a ferroelectric Pca2_1 Hf0.5Zr0.5O2(001) film sandwiched between W(110) electrodes under short-circuit conditions (8 cation planes thick, ordered alloy, bcc W strained to fit the film, abrupt single-domain model, polarization counted from cubic fluorite, with Ti in place of all the outermost cations at its top interface, polarized toward the top interface) was studied in r²SCAN+rVV10 (remark: the same calculation in HSE06 missed its lab check), where its electron barrier (interface that the polarization points away from) equals 1.68 eV, its electron barrier (interface that the polarization points toward) equals 1.98 eV, its hole barrier (interface that the polarization points away from) equals 2.94 eV and its hole barrier (interface that the polarization points toward) equals 2.65 eV.
Within HSE06 band edges on the r²SCAN+rVV10 line-up, the Nb(110)/wz-Al0.67Sc0.33N(0001)/Nb(110) heterostructure under short-circuit conditions (8 cation layers thick, ordered alloy with zigzag minority-cation chains, bcc Nb strained to match the film, abrupt interfaces, single domain) (remark: this method missed its lab check; the electrode is strained by up to 5.1%) is found to have an electron barrier (interface that the polarization points away from) of 1.10 eV, an electron barrier (interface that the polarization points toward) of 1.21 eV, a hole barrier (interface that the polarization points away from) of 3.12 eV and a hole barrier (interface that the polarization points toward) of 3.01 eV.
Within PBEsol in Quantum ESPRESSO on r²SCAN+rVV10 geometries, a polar orthorhombic HfO2(001) thin film (space group Pca2_1) with silicon-terminated NiSi2(001) top and bottom electrodes shorted together (idealized single-domain stack with sharp interfaces, film of 8 cation planes, its in-plane lattice imposed on NiSi2 (CaF2 prototype), polarization taken as the change from cubic fluorite) (remark: the same calculation in HSE06 missed its lab check; the electrode is strained by up to 6.7%; an electrode reconstructed) is found to have an electron barrier (interface that the polarization points away from) of 1.56 eV, an electron barrier (interface that the polarization points toward) of 1.38 eV, a hole barrier (interface that the polarization points away from) of 2.82 eV and a hole barrier (interface that the polarization points toward) of 3.01 eV.
a ferroelectric Pca2_1 Hf0.5Zr0.5O2(001) film sandwiched between Mo(110) electrodes under short-circuit conditions (8 cation planes thick, ordered alloy, bcc Mo strained to fit the film, abrupt single-domain model, polarization counted from cubic fluorite, with 1 O removed for each outermost cation at its top interface, polarized toward the top interface) was studied in HSE06 band edges on the r²SCAN+rVV10 line-up (remark: this method missed its lab check), where its electron barrier (interface that the polarization points away from) equals 1.86 eV, its electron barrier (interface that the polarization points toward) equals 0.85 eV, its hole barrier (interface that the polarization points away from) equals 3.87 eV and its hole barrier (interface that the polarization points toward) equals 4.88 eV.
Within RPBE on r²SCAN+rVV10 geometries, a tetragonal KNbO3(001) thin film (space group P4mm) with platinum (001) top and bottom electrodes shorted together (17 cation planes thick, ending in NbO2, fcc Pt strained to fit the film, abrupt single-domain model) (remark: the same calculation in HSE06 missed its lab check; sensitive to the k-mesh; carriers spilled into the film in r2SCAN+rVV10, so barriers and fields reflect a pinned band edge, not the interface) is found to have an electron barrier (interface that the polarization points away from) of -0.01 eV, an electron barrier (interface that the polarization points toward) of -0.47 eV, a hole barrier (interface that the polarization points away from) of 1.65 eV and a hole barrier (interface that the polarization points toward) of 2.11 eV.
Within r²SCAN+rVV10, a shorted capacitor of wurtzite Al0.67Sc0.33N (0001) between Ti(0001) electrodes (8 cation planes thick, ordered alloy with zigzag chains of the rarer cation, hcp Ti strained to fit the film, single domain) (remark: the same calculation in HSE06 missed its lab check; an electrode reconstructed; an interface reacted) is found to have an electron barrier (interface that the polarization points away from) of 0.85 eV, an electron barrier (interface that the polarization points toward) of 1.13 eV, a hole barrier (interface that the polarization points away from) of 2.39 eV and a hole barrier (interface that the polarization points toward) of 2.11 eV.
a polar orthorhombic HfO2(001) thin film (space group Pca2_1) with silicon-terminated WSi2(001) top and bottom electrodes shorted together (8 cation planes thick, tetragonal WSi2 strained to fit the film, abrupt single-domain model, polarization counted from cubic fluorite) was studied in r²SCAN+rVV10 (remark: the same calculation in HSE06 missed its lab check), where its electron barrier (interface that the polarization points away from) equals 1.91 eV, its electron barrier (interface that the polarization points toward) equals 2.56 eV, its hole barrier (interface that the polarization points away from) equals 3.12 eV and its hole barrier (interface that the polarization points toward) equals 2.46 eV.
Within TASK on r²SCAN+rVV10 geometries, a shorted capacitor of tetragonal (P4mm) PbTiO3 (001) between Rh-ended RhAl(001) electrodes (16 cation planes thick, ending in TiO2 below and PbO above, CsCl-type RhAl strained to fit the film, abrupt single-domain model, polarized toward the top interface) (remark: the same calculation in HSE06 missed its lab check; the electrode is strained by up to 7.8%) is found to have an electron barrier (interface that the polarization points away from) of 1.22 eV, an electron barrier (interface that the polarization points toward) of 0.81 eV, a hole barrier (interface that the polarization points away from) of 1.32 eV and a hole barrier (interface that the polarization points toward) of 1.72 eV.
Within RPBE on r²SCAN+rVV10 geometries, a tetragonal PbZr0.5Ti0.5O3(001) thin film (space group P4mm) with platinum (001) top and bottom electrodes shorted together (17 cation planes thick, ending in (Zr,Ti)O2, ordered alloy, fcc Pt strained to fit the film, abrupt single-domain model) (remark: the same calculation in HSE06 missed its lab check) is found to have an electron barrier (interface that the polarization points away from) of 1.27 eV, an electron barrier (interface that the polarization points toward) of 0.86 eV, a hole barrier (interface that the polarization points away from) of 1.22 eV and a hole barrier (interface that the polarization points toward) of 1.63 eV.
Within spin-polarized r²SCAN+rVV10 on geometries relaxed without spin, a tetragonal BaTiO3(001) thin film (space group P4mm) with aluminum (001) top and bottom electrodes shorted together (16 cation planes thick, ending in TiO2 below and BaO above, fcc Al strained to fit the film, abrupt single-domain model, polarized away from the top interface) (remark: the same calculation in HSE06 missed its lab check; an electrode reconstructed; carriers spilled into the film in r2SCAN+rVV10, so barriers and fields reflect a pinned band edge, not the interface) is found to have an electron barrier (interface that the polarization points away from) of -0.40 eV, an electron barrier (interface that the polarization points toward) of -0.13 eV, a hole barrier (interface that the polarization points away from) of 2.62 eV and a hole barrier (interface that the polarization points toward) of 2.34 eV.
a shorted capacitor of tetragonal (P4mm) PbTiO3 (001) between Pt(001) electrodes (17 cation planes thick, ending in TiO2, fcc Pt strained to fit the film, abrupt single-domain model, with Zr in place of all the outermost cations at its top interface, polarized toward the top interface) was studied in RPBE on r²SCAN+rVV10 geometries (remark: the same calculation in HSE06 missed its lab check; a band edge is near the Fermi level in r2SCAN+rVV10, so carriers may spill into the film), where its electron barrier (interface that the polarization points away from) equals 0.90 eV, its electron barrier (interface that the polarization points toward) equals 1.59 eV, its hole barrier (interface that the polarization points away from) equals 0.91 eV and its hole barrier (interface that the polarization points toward) equals 0.22 eV.
a ferroelectric Pca2_1 Hf0.5Zr0.5O2(001) film sandwiched between Ir(111) electrodes under short-circuit conditions (8 cation planes in the ordered alloy film, lattice mismatch taken up by straining the fcc iridium, sharp-interface monodomain model, polarization relative to the cubic fluorite parent) was studied in LDA on r²SCAN+rVV10 geometries (remark: the same calculation in HSE06 missed its lab check; the electrode is strained by up to 6.7%), where its electron barrier (interface that the polarization points away from) equals 2.44 eV, its electron barrier (interface that the polarization points toward) equals 2.53 eV, its hole barrier (interface that the polarization points away from) equals 1.57 eV and its hole barrier (interface that the polarization points toward) equals 1.48 eV.
Within r²SCAN+rVV10, a tetragonal PbTiO3(001) thin film (space group P4mm) with vanadium (001) top and bottom electrodes shorted together (16 cation planes thick, ending in TiO2 below and PbO above, bcc V strained to fit the film, abrupt single-domain model, polarized away from the top interface) (remark: the same calculation in HSE06 missed its lab check; the electrode is strained by up to 7.9%; sensitive to the k-mesh; carriers spilled into the film in r2SCAN+rVV10, so barriers and fields reflect a pinned band edge, not the interface) is found to have an electron barrier (interface that the polarization points away from) of 0.00 eV, an electron barrier (interface that the polarization points toward) of -0.27 eV, a hole barrier (interface that the polarization points away from) of 2.01 eV and a hole barrier (interface that the polarization points toward) of 2.28 eV.
Within PBEsol on r²SCAN+rVV10 geometries, a short-circuited SrRuO3/PbTiO3/SrRuO3 (001) capacitor with a tetragonal P4mm film and SrO-terminated electrodes (17 cation planes thick, ending in TiO2, cubic perovskite SrRuO3 strained to fit the film, abrupt single-domain model, with Sn in place of all the outermost cations at its top interface, polarized toward the top interface) (remark: the same calculation in HSE06 missed its lab check; sensitive to spin; a band edge is near the Fermi level in r2SCAN+rVV10, so carriers may spill into the film) is found to have an electron barrier (interface that the polarization points away from) of 0.98 eV, an electron barrier (interface that the polarization points toward) of -0.18 eV, a hole barrier (interface that the polarization points away from) of 0.58 eV and a hole barrier (interface that the polarization points toward) of 1.74 eV.
a shorted capacitor of wurtzite Al0.67Sc0.33N (0001) between Ti-ended TiN(111) electrodes (8 cation planes thick, ordered alloy with zigzag chains of the rarer cation, rock-salt TiN strained to fit the film, single domain, with 1/3 N added for each outermost cation at its top interface, polarized toward the top interface) was studied in r²SCAN+rVV10 (remark: the same calculation in HSE06 missed its lab check; the electrode is strained by up to 5.6%), where its electron barrier (interface that the polarization points away from) equals 0.66 eV, its electron barrier (interface that the polarization points toward) equals 1.64 eV, its hole barrier (interface that the polarization points away from) equals 2.70 eV and its hole barrier (interface that the polarization points toward) equals 1.72 eV.
Within TASK on r²SCAN+rVV10 geometries, a tetragonal KNbO3(001) thin film (space group P4mm) with iridium (001) top and bottom electrodes shorted together (17 cation planes thick, ending in KO, fcc Ir strained to fit the film, abrupt single-domain model) (remark: the same calculation in HSE06 missed its lab check; carriers spilled into the film in r2SCAN+rVV10, so barriers and fields reflect a pinned band edge, not the interface) is found to have an electron barrier (interface that the polarization points away from) of 0.72 eV, an electron barrier (interface that the polarization points toward) of 0.10 eV, a hole barrier (interface that the polarization points away from) of 1.72 eV and a hole barrier (interface that the polarization points toward) of 2.34 eV.
Within r²SCAN+rVV10, the Mo(110)/wz-AlN(0001)/Mo(110) heterostructure under short-circuit conditions (single-domain slab with 6 cation planes, bcc molybdenum strained to fit it, atomically abrupt interfaces) (remark: the same calculation in HSE06 missed its lab check; the film is so thin that its interfaces distort its middle) is found to have an electron barrier (interface that the polarization points away from) of 2.28 eV, an electron barrier (interface that the polarization points toward) of 2.92 eV, a hole barrier (interface that the polarization points away from) of 2.67 eV and a hole barrier (interface that the polarization points toward) of 2.03 eV.
a short-circuited SrRuO3/BaTiO3/SrRuO3 (001) capacitor with a tetragonal P4mm film and RuO2-terminated electrodes (17 cation planes thick, ending in BaO, cubic perovskite SrRuO3 strained to fit the film, abrupt single-domain model, with Sr in place of all the outermost cations at its top interface, polarized away from the top interface) was studied in spin-polarized r²SCAN+rVV10 on geometries relaxed without spin (remark: the same calculation in HSE06 missed its lab check; sensitive to spin), where its electron barrier (interface that the polarization points away from) equals 1.01 eV, its electron barrier (interface that the polarization points toward) equals 0.28 eV, its hole barrier (interface that the polarization points away from) equals 1.19 eV and its hole barrier (interface that the polarization points toward) equals 1.92 eV.
Within r²SCAN+rVV10, an IrAl(110)/Pca2_1-HfO2(001)/IrAl(110) heterostructure under short-circuit boundary conditions (8 cation layers, mismatch taken up by straining the CsCl-type IrAl, abrupt interfaces, no domain walls, P = 0 taken at cubic fluorite) (remark: the same calculation in HSE06 missed its lab check; sensitive to the k-mesh) is found to have an electron barrier (interface that the polarization points away from) of 2.56 eV, an electron barrier (interface that the polarization points toward) of 2.55 eV, a hole barrier (interface that the polarization points away from) of 2.42 eV and a hole barrier (interface that the polarization points toward) of 2.43 eV.
a wurtzite-phase AlN (0001) layer between two grounded Co-terminated CoSi2 (001) contacts (8 cation layers thick, fluorite-structure CoSi2 strained to match the film, single domain with abrupt interfaces) was studied in spin-polarized r²SCAN+rVV10 on geometries relaxed without spin (remark: the same calculation in HSE06 missed its lab check; an electrode reconstructed), where its electron barrier (interface that the polarization points away from) equals 3.59 eV, its electron barrier (interface that the polarization points toward) equals 2.18 eV, its hole barrier (interface that the polarization points away from) equals 1.30 eV and its hole barrier (interface that the polarization points toward) equals 2.71 eV.
a ferroelectric Pca2_1 Hf0.5Zr0.5O2(111) film sandwiched between Ru(0001) electrodes under short-circuit conditions (6 cation planes thick, ordered alloy, hcp Ru strained to fit the film, abrupt single-domain model, polarization counted from cubic fluorite, with Al in place of all the outermost cations and 1/2 O removed for each outermost cation at its top interface, polarized away from the top interface) was studied in r²SCAN+rVV10 (remark: the same calculation in HSE06 missed its lab check), where its electron barrier (interface that the polarization points away from) equals 1.95 eV, its electron barrier (interface that the polarization points toward) equals 1.99 eV, its hole barrier (interface that the polarization points away from) equals 2.62 eV and its hole barrier (interface that the polarization points toward) equals 2.58 eV.
the MoN/o-HfO2/MoN stack in short circuit ((001)-oriented Pca2_1 film, Mo-terminated (0001) electrodes) (8 cation layers, mismatch taken up by straining the NiAs-type MoN, abrupt interfaces, no domain walls, P = 0 taken at cubic fluorite) was studied in r²SCAN+rVV10 (remark: the same calculation in HSE06 missed its lab check; the electrode is strained by up to 5.7%), where its electron barrier (interface that the polarization points away from) equals 1.73 eV, its electron barrier (interface that the polarization points toward) equals 2.16 eV, its hole barrier (interface that the polarization points away from) equals 3.26 eV and its hole barrier (interface that the polarization points toward) equals 2.83 eV.
Within PBEsol on r²SCAN+rVV10 geometries, the WN/o-ZrO2/WN stack in short circuit ((111)-oriented Pca2_1 film, N-terminated (0001) electrodes) (6 cation layers, mismatch taken up by straining the NiAs-type WN, abrupt interfaces, no domain walls, P = 0 taken at cubic fluorite) (remark: the same calculation in HSE06 missed its lab check; an electrode reconstructed) is found to have an electron barrier (interface that the polarization points away from) of 3.15 eV, an electron barrier (interface that the polarization points toward) of 2.34 eV, a hole barrier (interface that the polarization points away from) of 0.58 eV and a hole barrier (interface that the polarization points toward) of 1.39 eV.
a tetragonal BaTiO3(001) thin film (space group P4mm) with rhodium (001) top and bottom electrodes shorted together (16 cation planes thick, ending in TiO2 below and BaO above, fcc Rh strained to fit the film, abrupt single-domain model, polarized toward the top interface) was studied in LDA on r²SCAN+rVV10 geometries (remark: the same calculation in HSE06 missed its lab check; a band edge may be pinned at the Fermi level), where its electron barrier (interface that the polarization points away from) equals 0.29 eV, its electron barrier (interface that the polarization points toward) equals 0.55 eV, its hole barrier (interface that the polarization points away from) equals 1.50 eV and its hole barrier (interface that the polarization points toward) equals 1.24 eV.